| Formula | Symmetry | System | Functional | Result |
|---|---|---|---|---|
| TaWSSe3 | P-3m1 | neutral Cu interstitial, 36-atom cell | HSE06 hybrid DFT | density of electronic states g(E) within roughly 0.4 eV on either side of the Fermi level 0.302 states/eV per atom |
| AlCu₂Te₄Zn | I4̄2m | tellurium-site sulfur (STe), sublattice concentration 1/16 | HSE06 hybrid DFT | density of electronic states g(E) within roughly 0.4 eV on either side of the Fermi level 0.367 states/eV per atom |
| GaPd₂RhSc₄ | R3̄m | palladium-site silver (AgPd), sublattice concentration 1/8 | r2SCAN+SOC | density of electronic states g(E) within roughly 0.4 eV on either side of the Fermi level 0.560 states/eV per atom |
| Ir₆RuV | P4/mmm | - | r2SCAN+SOC | density of electronic states g(E) within roughly 0.4 eV on either side of the Fermi level 0.887 states/eV per atom |
| Ir₇Ti | Fm3̄m | iridium-site rhodium (RhIr) (next to 10 Ir and 2 Ti), sublattice concentration 1/28 | DFT (PBEsol) | density of electronic states g(E) within roughly 0.4 eV on either side of the Fermi level 0.756 states/eV per atom |
| O₂Sc₅ | P1̄ | neutral oxygen monovacancy (VO), calculated in a cell of 28 atoms | HSE06 hybrid DFT | density of electronic states g(E) within roughly 0.4 eV on either side of the Fermi level 0.736 states/eV per atom |
| CoF₆MgTl₂ | Fm3̄m | cobalt-site iron (FeCo), sublattice concentration 1/4 | DFT (PBEsol) | density of electronic states g(E) within roughly 0.4 eV on either side of the Fermi level 0.417 states/eV per atom; spin polarisation near the Fermi level -100 %; net spin magnetisation per cell 13 μ_B; largest atomic spin magnetic moment 3.751 μ_B |
| Al₁₂NiRu | Amm2 | - | DFT-LDA | density of electronic states g(E) within roughly 0.4 eV on either side of the Fermi level 0.406 states/eV per atom |
| CaP₃Rh₄ | P4/mmm | rhodium-site iron (FeRh), sublattice concentration 1/16 | HSE06 hybrid DFT | density of electronic states g(E) within roughly 0.4 eV on either side of the Fermi level 0.235 states/eV per atom |
| ordered ScSe₀.₂₅S₀.₇₅ | Cmmm | - | DFT-LDA | density of electronic states g(E) within roughly 0.4 eV on either side of the Fermi level 0.501 states/eV per atom |
| PPd₃Sr | C2/m | - | EV93 | density of electronic states g(E) within roughly 0.4 eV on either side of the Fermi level 0.422 states/eV per atom |
| In₆Rh | P4/mmm | - | DFT-LDA | density of electronic states g(E) within roughly 0.4 eV on either side of the Fermi level 0.466 states/eV per atom |
| MgRh₂Si | Cmcm | - | r2SCAN meta-GGA | density of electronic states g(E) within roughly 0.4 eV on either side of the Fermi level 0.485 states/eV per atom |
| Rh4CuZnGa2 | P4/mmm | neutral Rh-on-Zn antisite, 32-atom cell | r2SCAN+D3(BJ)-ATM | density of electronic states g(E) within roughly 0.4 eV on either side of the Fermi level 0.671 states/eV per atom |
| AuCNb₂ | R3̄m | gold-site cadmium (CdAu), sublattice concentration 1/7 | MS-PBEl | density of electronic states g(E) within roughly 0.4 eV on either side of the Fermi level 0.517 states/eV per atom |
| HfPd2Cu | Pmmn | - | HSE06 hybrid DFT | density of electronic states g(E) within roughly 0.4 eV on either side of the Fermi level 0.325 states/eV per atom |
| TaMoC2 | P-6 | - | SG4 | density of electronic states g(E) within roughly 0.4 eV on either side of the Fermi level 0.308 states/eV per atom |
| As₄Ca₂Ni₃Ti | C222 | arsenic-site antimony (SbAs) (site 2 of 3), sublattice concentration 1/12 | HSE06 hybrid DFT | density of electronic states g(E) within roughly 0.4 eV on either side of the Fermi level 0.339 states/eV per atom |
| Ca₃CuNi | P2₁/m | - | DFT (PBEsol) | density of electronic states g(E) within roughly 0.4 eV on either side of the Fermi level 0.550 states/eV per atom |
| V15Rh | Pm-3m | - | DFT (PBEsol) | density of electronic states g(E) within roughly 0.4 eV on either side of the Fermi level 1.399 states/eV per atom |
| Nb₃Te₂ | I4/mmm | neutral niobium on the tellurium site (NbTe), calculated in a cell of 25 atoms | r2SCAN+D3(BJ) | density of electronic states g(E) within roughly 0.4 eV on either side of the Fermi level 0.608 states/eV per atom |
| ZrTaNb4W2S16 | Amm2 | - | rev-vdW-DF2 | density of electronic states g(E) within roughly 0.4 eV on either side of the Fermi level 0.540 states/eV per atom; ΔH_mix relative to TaNb₂WS₈ (Pmm2) and ZrNb₂WS₈ (Pmm2) 1.630 meV per atom |
| AuCu2GaTe4 | Amm2 | - | r2SCAN meta-GGA | density of electronic states g(E) within roughly 0.4 eV on either side of the Fermi level 0.429 states/eV per atom |
| B2 CuPd | - | copper-site platinum (PtCu), dopant: Pt, 12.5% | OFR2 | density of electronic states g(E) within roughly 0.4 eV on either side of the Fermi level 0.812 states/eV per atom |